[rev-vdW-DF2] SiCH₃ on the (110) surface of molybdenum precovered with 12.5 carbon atoms per nm², surface cell area 1.12 nm² (remark: the surface itself rearranges; the layer rearranges into a lower form than its reference; the layer has a lower arrangement that the search missed; may include a further rebuilding of the surface): shortest interfacial C–Mo bond, adsorbate C to surface Mo = 2.57 Å, shortest interfacial H–Mo bond, adsorbate H to surface Mo = 2.17 Å, shortest interfacial Si–Mo bond, adsorbate Si to surface Mo = 2.43 Å, longest C-H bond length in the adsorbate = 1.13 Å, intra-adsorbate C–Si bond length = 1.94 Å
[rev-vdW-DF2] cyclo[CH2CHCHCHCHCH] adsorbed on Mo/N-terminated β-Mo2N(001): shortest interfacial C–Mo bond, adsorbate C to surface Mo = 2.23 Å, shortest interfacial H–Mo bond, adsorbate H to surface Mo = 1.99 Å, d_max(C-C) within the adsorbate = 1.52 Å, intra-adsorbate C–H bond length = 1.15 Å